Simulation summary

The band of the skeletal bend at W bonded to five F and two O (mixed with the Hf-F stretch of F bonded to Hf and W; the highest in wavenumber of 3 such; one mode per cell) at the reacting site after the step O-H* + WF6 → O-WF5* + HF on OH-covered monoclinic HfO2(-111) (2.3 terminal OH nm⁻², 2.3 bridging OH nm⁻²) (1.3 nm² cell) was studied in PBEsol (remark: not checked against measurements; the product may have lower forms), where its infrared intensity per cell for polarization perpendicular to the surface equals 27 km/mol.
Within ωB97M-V/C-PCM//B3LYP-D4, the aqueous reaction H2O + Si(GeH3)(OSiH3)3 → Si(OH)(OSiH3)3 + GeH4 (undissociated molecules at 1 mol/L in pure water, no explicit solvent) (remark: checked against only a few measurements) is found to have a free-energy change ΔG from reactants to products at 25 °C of -114.5 kJ mol⁻¹.